Calculated properties

amorphous oxide with a metal composition of In:Ga:Zn = 1:1:2, metal with a share of the trapped electrons at an O vacancy (charge 0) | r2SCAN ΔSCF (remark: not checked against measurements; a learned potential made the glass; some sites may ionize in a larger cell; some sites aren't minima in HSE06; some sites include a lasting rearrangement of the glass) | In 3d core-level shift (CLS) averaged over 17 In sites and referenced to the mean In binding energy in the defect-free film -0.27 eV | min. ΔBE(In 3d) (17 In sites, vs. mean In BE of the defect-free film) -0.76 eV | maximum ΔE_B(In 3d) over 17 In-occupied sites, referenced to the mean for In in the defect-free film -0.05 eV | 1σ spread of the In 3d core-level binding-energy shift over 17 sites where that atom is In 0.20 eV | In 3d BE shift vs. the defect-free film's In mean (average of the 12 sites with 4 O as bonded neighbors) -0.29 eV | In 3d BE shift vs. the defect-free film's In mean (average of the 3 sites with 5 O as bonded neighbors) -0.17 eV